DFT results

Co(iPr-dad)2 adsorbed on Co/Si-terminated CoSi(100) precovered with 3.8 I per nm², 1.56 nm² cell, iPr-dad: 1,4-diisopropyl-1,4-diazabutadiene; RPBE//rev-vdW-DF2 (remark: the same calculation in rev-vdW-DF2 missed its lab check on clean surfaces; the search may have missed a lower arrangement of the layer; it binds differently on the clean surface); E_ads − E_ads(clean surface), positive if weaker -0.08 eV
Pt atom inserted into amorphous Ta4N, atom relaxed after insertion at the largest voids, unweighted mean over sites; r2SCAN (remark: a learned potential made the glass); Bader partial charge of platinum at rest, not at the saddle point -1.94 e; atoms-in-molecules (AIM) volume of Pt at its stable site 21.8 Å3; local moment on the Pt atom at its resting site 0 μB; distance from Pt to its nearest neighbor at rest 2.56 angstrom
amorphous oxide of Ga and Zn in the atomic ratio 5:1, O atom (bonded to 3 Ga; 3.65 Å from the defect) at an O vacancy holding one H (charge -1; as H on metal; the missing O was bonded to 3 Ga; nearest metals Ga at 1.6 Å, Ga at 1.7 Å, Ga at 2.2 Å, Ga at 3.2 Å and Ga at 3.3 Å); r2SCAN (remark: not checked against measurements; a learned potential made the glass; metals trap two of the electrons; without the cell's charged background, about 0.2 eV higher per unit of positive charge; with the core hole its sign may differ); initial-state O 1s core-level binding energy shift relative to the O average in the defect-free film 0.47 eV; initial-state O 1s core-level binding energy shift relative to the same atom in the defect-free structure -0.08 eV
alpha-Al2O3 (R-3c, No. 167), N dopant on an O site, N↑ − N↓ equivalent to 0 μB at q = +1 and 1 μB at q = 0; r2SCAN (remark: the spin is unsure; a lower electronic state was found; such energies were too low in their lab check); photon energy of vertical emission on electron capture at charge +1, if radiative 2.30 eV; vertical valence-band-to-defect transition energy, initial charge +1 4.86 eV
zircon (ZrSiO4), B dopant on an O site; r2SCAN; Bader charge of the B atom in charge state +5 2.43 e; Bader charge of the B atom in charge state +3 1.69 e; Bader charge of the B atom in charge state +2 0.47 e; Bader charge of the B atom in charge state +1 -0.07 e; Bader charge of the B atom in charge state 0 -0.79 e; Bader charge of the B atom in charge state -1 -1.44 e
GaN, Li dopant on a Ga site complexed with a B dopant on a Ga site, charge -1, spin 1/2, about C1 symmetry, nucleus: B with 4 N at 1.61 to 1.66 Å, part of the defect, 1.61 Å from the atom with the most spin; r2SCAN on HSE06 geometries (remark: in a test radical the isotropic part was over 25% off the all-electron value); isotropic component of the boron-11 hyperfine interaction -24.9 MHz; dipolar hyperfine coupling T of ¹¹B (A∥ = a_iso + 2T) 2.36 MHz
aqueous Si-O scission with HF as the etching species (Si(OH)3-OSi(OH)3 cluster for SiO2), 1 extra explicit H2O, 1 M etchant, associative mechanism; ωB97M-V/C-PCM//B3LYP-D4 (remark: this method missed its lab check); Gibbs free energy of activation ΔG‡ at 25 °C for the greatest climb from the reactants or any previously reached minimum 72.6 kJ/mol; log10 of the per-bond transition state theory rate in s⁻¹ at 25 °C in 1 M etchant 0.1
zero-bias MIM junction of FE ZrO2(001) (Pca2_1) with Mo(110) on both sides, 8 cation planes thick, bcc Mo strained to fit the film, abrupt single-domain model, polarization counted from cubic fluorite, with 1/2 F added for each outermost cation at its top interface, polarized toward the top interface; LDA on r2SCAN+rVV10 geometries (remark: the same calculation in HSE06 missed its lab check); Φn (P pointing away from the interface) 1.14 eV; n-type SBH (polarization into the interface) 1.28 eV; hole injection barrier at the electrode from which the polarization points away 2.66 eV; Φp (P pointing toward the interface) 2.52 eV
cubic Y2O3 (Ia-3), N on O's site next to N on O's site, in its lowest form at each charge; DD-r2SCAN (remark: not checked against measurements); relaxation volume ΔV_rel of the +2 charge state, Fermi energy at the valence band edge 6.6 Å3; relaxation volume at charge +2, Fermi level at the bottom of the conduction band 15.9 Å3
the reaction ZrF2* + H* → ZrF* + HF* on Si-terminated ZrSi2(021) (axes c < a < b); rev-vdW-DF2 (remark: the saddle is only one stage's, and another may be higher; DFT didn't follow the whole path); Zr-F separation at the saddle point for the dissociating bond 3.34 angstrom; d(F–H) at the transition state for the incipient bond 0.94 angstrom; magnitude of the imaginary vibrational wavenumber at the saddle point, slab kept rigid 46 cm-1; net charge on the adsorbate at the saddle point (Bader partitioning) 0.84 e; ZPE difference between transition state and initial state 0.04 eV
the reaction SiHF3* → SiHF2* + F* on Si/Ti-terminated Ti5Si3(0001); harmonic transition-state theory on optB88-vdW//rev-vdW-DF2 (remark: the same calculation in rev-vdW-DF2 missed its lab check on barriers; the program warned about an electronic state; the barrier may be too low, as DFT didn't follow the whole path; it probably has a faster way to split); base-10 logarithm of the forward reaction rate constant in s⁻¹ at 200 °C 10.8; base-10 logarithm of the forward reaction rate constant in s⁻¹ at 300 °C 11.2; base-10 logarithm of the forward reaction rate constant in s⁻¹ at 400 °C 11.5; 300 °C reverse rate constant per site at unit coverages, log10(k/s⁻¹) 1.0; log10 of the reactive sticking coefficient at 300 °C 0.0
a-HfO2/a-In3GaZn2O8 stack, O atom (bonded to 1 Zn at 2.01 Å and 3 In at 2.15 to 2.27 Å; 1.5 Å from the defect's centre; 3.4 Å into the amorphous In3GaZn2O8 from the interface) at an O vacancy (charge 0; 4.0 Å into the amorphous In3GaZn2O8 from the interface) in a stack; PBEsol ΔSCF on HSE06 geometries (remark: atoms' shifts narrowly missed their lab check; one small model of the interface; includes a wider rearrangement of the stack; atoms move off their sites; the defect has rebonded away from its first site); O 1s binding energy shift relative to the average inside the defect-free amorphous In3GaZn2O8 -0.10 eV; ΔE_init(O 1s) relative to the mean binding energy inside defect-free a-In3GaZn2O8 0.37 eV; final-state contribution to the O 1s core-level shift relative to the mean line inside defect-free amorphous In3GaZn2O8 -0.47 eV
VCl4 + CH3CH(CH3)OH → V(CH3CH(CH3)O)Cl3 + HCl (protonolysis, gas phase); ωB97M-V//ωB97X-D3(BJ) (remark: this method missed its lab check on activation energies); 298 K activation enthalpy for the doublet channel measured from the separated-reactant asymptote 5.7 kJ/mol
Ti(CH3)Cl3* dissociation to TiCl3* + CH3* on Al3Ti(110)-Al; optB88-vdW//rev-vdW-DF2 (remark: the same calculation in rev-vdW-DF2 missed its lab check; the program warned about an electronic state); forward barrier Ea,fwd, referenced to the adsorbed reactant 0.64 eV; Ea,app (from the gas-phase reactant) -1.61 eV
rutile MgF2 (P4_2/mnm, No. 136), Br dopant on a F site, using elemental reference phases for the atomic chemical potentials; HSE06 (remark: not checked against measurements); ΔHf (EF = E_VBM + Eg/2) 5.55 eV; preferred defect charge q with the electron chemical potential at mid-gap 0.00 e; E_f(q = +4, EF = E_VBM) -0.15 eV; E_f(q = +3, EF = E_VBM) 0.56 eV; E_f(q = +2, EF = E_VBM) 1.27 eV; E_f(q = +1, EF = E_VBM) 3.24 eV
zinc-blende ZnS(110) with 1 ML of H2S (one per surface Zn), one-third dissociated into SH and H, band of the rock of CH3 bonded to Si (the highest in wavenumber of 3 such; 3 modes per cell) at the reacting site after the step S-H* + SiMe3(NMe2) → S-SiMe3* + HNMe2, A_cell = 1.2 nm²; PBEsol (remark: not checked against measurements; the product may have lower forms); infrared intensity per cell for polarization perpendicular to the surface 84 km/mol
a bilayer of PtSSe (Se-Pt-S from the bottom) on ZrS2 in AbC BaC stacking, sites lettered from the bottom, anions in capitals, strained to a common lattice; HSE06 on r2SCAN+rVV10 geometries (remark: not checked against measurements); valence band edge vs. the vacuum level above the top surface (at 0.41 of the way along Γ→K) -6.961 eV; VBM weight on layer 1 from the bottom 2 %; VBM weight on layer 2 from the bottom 98 %; E_CBM at M w.r.t. the vacuum above the top surface -6.022 eV; share of the CBM partial charge density in layer 1 from the bottom 99 %; share of the CBM partial charge density in layer 2 from the bottom 1 %
monoclinic ZrO2, Pt dopant on a Zr site, spin state with total moment 1 μB for defect charge -3 and 0 μB for defect charge -4, metastable form of the defect at charge -3; HSE06 (remark: it has rearranged away from the named sites; one charge is never the lowest (negative U)); generalised configuration coordinate offset ΔQ between the -3 and -4 charge states 4.96 amu^½ Å; largest atom displacement on changing charge state, -3/-4 0.32 angstrom
Hf2Si2O5N2 with an amorphous structure, reaction Si-O + NH3 → Si-NH2 + H-O of one molecule with one Si-O bond, at one 1.61 Å bond picked for a low product, with the attacked Si bonded to 3 O and 1 N, and the leaving O to 1 Si and 1 Hf at an angle of 97° to the bond; r2SCAN on r2SCAN+rVV10 geometries (remark: the same calculation in r2SCAN+rVV10 missed its lab check on reaction energies; a learned potential made the glass; other bonds change too; the search is unsure in glasses with a metal); ΔrE relative to the infinitely separated molecule and glass, negative if exoergic 0.10 eV
gaseous Pt(CH2CHCH2)2(NH2)2; ωB97X-D3(BJ) (remark: a species has a lower, rearranged form); total dipole moment 2.47 D
bixbyite In2O3 (Ia-3, No. 206), In vacancy complexed with a Ga dopant on an In site, In sites with 6 O ligands, mean bond length 2.18 Å, and 6 O ligands, mean bond length 2.19 Å, net spin moment 1 μB when the charge is -2 and 0 μB when it is -3, metastable geometry at charge -2; HSE06 (remark: one charge is never the lowest (negative U); such energies were too low in their lab check); vertical optical transition energy for electron ionization at q = -3 1.77 eV
CoSi2(110), Co/Si-terminated: cyclo[CH(CH2CH3)CH2CH2CH2CH2]* → cyclo[C(CH2CH3)CH2CH2CH2CH2]* + H*; harmonic transition-state theory on r2SCAN+rVV10//rev-vdW-DF2 (remark: the same calculation in rev-vdW-DF2 missed its lab check on barriers); base-10 logarithm of the forward reaction rate constant in s⁻¹ at 200 °C 0.0; base-10 logarithm of the forward reaction rate constant in s⁻¹ at 300 °C 2.2; base-10 logarithm of the forward reaction rate constant in s⁻¹ at 400 °C 3.8; 300 °C reverse rate constant per site at unit coverages, log10(k/s⁻¹) 5.0; log10 of the reactive sticking coefficient at 300 °C -8.3
amorphous oxide with a metal composition of In:Ga:Zn = 1:4:1, Zn atom (bonded to 4 O; 3.93 Å from the defect) at an O vacancy (charge 0; the missing O was bonded to 2 Ga and 1 Zn; nearest metals Ga at 1.5 Å, Ga at 1.6 Å, Zn at 2.2 Å, Zn at 3.6 Å and Zn at 3.6 Å); r2SCAN (remark: such values missed their lab check; a learned potential made the glass; the sign means little, as η is near 1); C_Q (e²qQ/h) of ⁶⁷Zn -15.1 MHz; ηQ 0.97
NiSi (Pnma), I trapped at a vacancy of Ni, I next to 5 Ni and 4 Si, one Si atom moved from its own site to a site of Ni; r2SCAN; shortest iodine-nickel distance 2.40 angstrom; shortest iodine-silicon distance 2.79 angstrom; I offset from the closest perfect-lattice Si position (a vacancy) 0.15 angstrom